First-principles data

Tl$_{3}$CdTb$_{2}$ (P3m1, #156) was studied in r²SCAN (remark: 4f moments left out), where its net magnetization equals 0.0 μB/atom.
CdMgRb$_{2}$Sb$_{2}$ (P$\bar{6}$m2, #187) was studied in r2SCAN+rVV10, where its net magnetization equals 0.0 μB/atom.